Computed values

formula  space group  method  E_form [eV per atom]  experimental value
triclinic MgFeSn₂O₆  P1  r2SCAN+U  -2.1  -
monoclinic Sb₂TeS₂  C2/m  r2SCAN+rVV10  -0.2  -
monoclinic AgSbTe  C2/m  r²SCAN  0.0  -
cubic Hf₄BN₃  Pm-3m  r²SCAN  -1.7  -
Ca3Ga3TaSi2O14  P321  r2SCANh  -2.9  -
monoclinic Mg₄VO₅  C2/m  r2SCAN+U  -2.9  -
rhombohedral TlLuTe₂  R-3m  r2SCAN+rVV10  -1.2  -
monoclinic Ba₂Zn₃F₁₀  C2/m  r2SCAN+rVV10  -3.3  -
tetragonal Li₂MgTiO₄  I-4m2  r²SCAN  -2.9  -
orthorhombic Sc₄Sb₃Se  Cmmm  r²SCAN  -1.3  -
Sc3Pt2  I4/mmm  r2SCAN+rVV10  -1.0  -
tetragonal Pt₂ZnGa  P4/mmm  r2SCAN+rVV10  -0.6  -
orthorhombic La₄Pt₃Zn  Pmm2  r²SCAN  -1.0  -
tetragonal Mn₇SnN₂  P4/mmm  r²SCAN  -0.3  -
cubic Ga₄Sb₃P  P-43m  r2SCAN+rVV10  -0.2  -
triclinic SnAsS  P-1  r2SCAN+rVV10  -0.2  -
ScTaC2  R-3m  r²SCAN  -0.8  -
triclinic GaSiO₃  P1  HSE06  -2.3  -
B33 ZrAl  -  r2SCAN+rVV10  -0.5  formation enthalpy -85 kJ/mol
trigonal GeTe₂ (germanium ditelluride)  P-3m1  r2SCAN+rVV10  0.1  -
tetragonal YTaGe  P4/nmm  r2SCAN+rVV10  -0.7  -
tetragonal Hg₂SeS  P-4m2  LDA  -0.2  -
monoclinic LaCuTeS  P2₁/c  r²SCAN  -1.5  -
orthorhombic Pb₃O₂Se  Cmcm  r2SCAN+rVV10  -1.0  -
K2NaBP2  C2/m  HSE06  -0.4  -
orthorhombic Ge₃Te₄  Pna2₁  HSEsol  0.0  -
cubic Laves phase HfFe₂  -  r²SCAN  -0.3  -
orthorhombic LiSi₂N₃  Cmc2₁  r²SCAN  -1.3  -
monoclinic Mg₂HgZn₂Se₅  C2  r2SCAN+rVV10  -0.9  -
trigonal SrMg₂Sb₂  P-3m1  r²SCAN  -0.9  -
B1 tantalum(IV) carbide  -  r²SCAN  -0.7  formation enthalpy -146.5 kJ/mol (298 K)
RaZrO3  Pm-3m  r²SCAN  -3.5  -